First-principles data

monoclinic Ho$_{2}$CeK$_{3}$S$_{6}$ (space group C2/m) / r²SCAN+rVV10 shifted to the HSE06 gap (remark: 4f levels left out) / direct-transition absorption onset at α = 1 × 10⁴ cm⁻¹: 3.12 eV / theoretical optical absorption onset relative to E$_{g}$: 0.19 eV / direct-transition absorption onset at α = 10 × 10⁴ cm⁻¹: 5.50 eV / α$_{direct}$ at λ = 589 nm: 0.00 per μm / ideal solar cell efficiency for a 0.5 μm thick absorber with direct absorption only: 2.8 %
monoclinic NH$_{4}$C$_{2}$HO$_{4}$ (space group P2$_{1}$/c) / DFT-HSE06 / theoretical E$_{g}$^dir: 4.94 eV / theoretical electronic band gap E$_{g}$ with SOC included: 4.81 eV
La3Au3Bi4 (space group I-43d) / r²SCAN+rVV10 / La-site V$_{zz}$: 4.36 ×10²¹ V/m² / η$_{Q}$(La): 0.00 / magnitude of the La quadrupole coupling constant: 21.7 MHz / highest ν$_{NQR}$(La): 4.66 MHz / Bi-site V$_{zz}$: -49.2 ×10²¹ V/m² / η$_{Q}$(Bi): 0.00
NdRhIn (space group P-62m) / DFT-r2SCAN / single-crystal elastic constant C11: 132 GPa / single-crystal elastic constant C12: 80.0 GPa / single-crystal elastic constant C13: 83.8 GPa / single-crystal elastic constant C33: 126 GPa / single-crystal elastic constant C44: 44.0 GPa
monoclinic Sc$_{2}$MgI$_{6}$ (space group C2/m) / r²SCAN+rVV10 / convex hull distance ΔE$_{hull}$: 1 meV per atom / cohesive energy E$_{c}$: 3.39 eV per atom / volumetric mass density: 4.79 g/cm3 / ΔH$_{f}$ (incl. SOC): -1.264 eV per atom
Mg3PdCu2 (space group P-3m1) / DFT-r2SCAN / average QTAIM atomic volume of Mg: 5.7 Å^3 / average QTAIM atomic volume of Pd: 28.9 Å^3 / average QTAIM atomic volume of Cu: 23.2 Å^3
CaYPd5As2 (space group P4/mmm) / DFT-r2SCAN / unscreened free-carrier plasma energy ħω_p: 3.36 eV / unscreened plasma energy (minimum over polarisation directions): 2.83 eV / lowest plasmon frequency: 11.61 eV / −ε$_{1}$/ε$_{2}$ at 633 nm: 0.30 / solar absorptance of an opaque sample: 41 % / visible light transmittance of a 10 nm film: 28 %
CsTl2FeF6 (space group P21/c) / r²SCAN+U / average volume per atom: 20 Å3/atom